Calculated properties

PBEsol on HSE06 geometries run on 2H-AlN, Si-vacancy pair (Si_Al–V_Al), charge +1, spin 3/2, about C1 symmetry, nucleus: Al with 4 N at 1.87 to 1.89 Å, 1.87 Å from the atom with the most spin (remark: the ground state is unsure; the isotropic part lacks core polarization) finished: ²⁷Al Fermi contact coupling A_iso = -8.35 MHz, b(²⁷Al) = (A_∥ − A_iso)/2 = 0.36 MHz